Calculated properties

Task: estimate the PBE0-D3(BJ)//ωB97X-D3(BJ) result for the gas-phase dissociative ionization e⁻ + Ti(OMe)4(SMe2) → Ti(OMe)3(SMe2)⁺ + OCH3 + 2 e⁻ (remark: not checked against measurements).
Answer: thermochemical onset at 0 K 8.65 eV